Computed values

AMSET (on r2SCAN's bands) gives Sr$_3$Si$_2$As$_4$ (space group C2/c) a μ$_e$ in the photovoltaic cell of 55.2 cm2/V·s and a hole mobility (μ$_h$) of the cell's absorber of 31.0 cm2/V·s.
r²SCAN gives YLa$_3$O$_6$ (space group R$\bar{3}$) a bulk modulus of 125 GPa.